With EAM (force field), we obtain for tetragonal PdPt₂Cu (P4/mmm) a volume of 13.9 Å3/atom.

With r²SCAN-L, we obtain for tetragonal WRu₂Ni (P4/mmm) (uniaxial [001] strain of -1%) a N(E) within ~0.2 eV of EF of 0.601 states/eV per atom, a mean magnitude of the group velocity on the Fermi surface of 4.520 10⁵ m/s, an E(ε) − E(0) of 1.023 meV atom⁻¹ and an applied uniaxial stress (σ > 0 for tension) of -2.200 GPa.

With SevenNet-0 (machine-learned potential), we obtain for tetragonal Ga₄PAs₂Sb (I4̄) (uniaxial [110] strain of -3%) (remark: without LO-TO splitting) an ω_max(Γ) of 310 1/cm.

With GGA-PBEsol, we obtain for rhombohedral GaAl₃P₂As₂ (R3m) a lowest Γ-point phonon frequency excluding acoustic modes (imaginary reported as negative) of 59.18 1/cm.

Calculations on orthorhombic TiV₃C₄ (Pmm2) with AM05 yield a volume of 11.6 Å3/atom.

Calculations on CsRb2At3 (P-3m1) (+0.5% biaxial strain in the (0001) plane) with HSE06 hybrid DFT yield a theoretical bandgap energy of 3.91 eV.

With r²SCAN+D3(BJ), we obtain for monoclinic Ti₆Al₃C₂N (Cm) an E_f of -0.98 eV atom⁻¹.

With HSE06 hybrid DFT, we obtain for cubic magnesium monosulfide (F4̄3m) a theoretical bandgap energy of 4.52 eV.